Computed values

Task: estimate the HISS result for NiS2 [P63mc] (-3.6% uniaxial strain along [11-20]).
Answer: electronic DOS in a window of about ±0.2 eV centered on the Fermi energy 0.132 states/eV per atom

Q: What does BEEF-vdW give for BaSr3O3 [Imm2, No. 44] (biaxially strained by -1% in the (001) plane)?
A: The hole effective mass (harmonic mean over directions) is 0.568 mₑ.

Q: What does GGA-PBEsol give for RbLiCuSe2 [I-4m2, No. 119]?
A: The elastic constant C33 is 32.22 GPa, the elastic constant C44 is 20.43 GPa, the Poisson's ratio (Voigt–Reuss–Hill average) is 0.309, the longitudinal sound velocity v_l (polycrystalline) is 3.230 km/s, the transverse acoustic velocity v_T in polycrystalline form is 1.698 km/s and the Debye temperature from elastic wave velocities is 201.1 K.

Task: estimate the PET-OMat-S+D3(BJ) (machine-learned potential) result for In2Ga2AlSb5 [C2221, No. 20].
Answer: VRH shear modulus G 23.22 GPa, Hill-averaged Young's modulus 59.73 GPa, frequency of the highest optical mode at Γ in the computed cell 318.6 cm⁻¹, energy relative to the I-4m2 ordering -2.511 meV/atom, Poisson's ratio (Voigt–Reuss–Hill average) 0.286 and Vickers hardness H_V from an empirical formula 3.507 GPa